Computed values

crystal  space group  system  theory  remark  result
PtAl2  Fm-3m  randomly placed Al atoms on Pt sites, 5.8 per 100 lattice sites, or 17% of the Pt sites  r2SCAN on PBEsol geometries  -  approximate Al share of the projected DOS at the Fermi level 36 %; approximate Pt share of the projected DOS at the Fermi level 64 %
AlY  Cmcm, orthorhombic  random distribution of aluminum vacancies, 6.2 per 100 lattice sites, or 12% of the Al sites  r2SCAN on PBEsol geometries  even the perfect host changes shape in PBEsol, so it may not keep this structure; many defects may have changed form on relaxing; a cell changed shape, which a film might not allow; not fully relaxed  approximate Y share of the projected DOS at the Fermi level 91 %; approximate Al share of the projected DOS at the Fermi level 9 %
CoSi2  Fm-3m, cubic  anti-site disordering, long-range order parameter 0.89, where 1 is ordered and 0 random, begun with parallel moments  PBEsol  -  approximate Co share of the projected DOS at the Fermi level 80 %; approximate Si share of the projected DOS at the Fermi level 20 %
Ir  Fm-3m, cubic  random distribution of Ge on the Ir sublattice, 12.0 per 100 lattice sites  r2SCAN on PBEsol geometries  -  approximate Ir share of the projected DOS at the Fermi level 98 %; approximate Ge share of the projected DOS at the Fermi level 2 %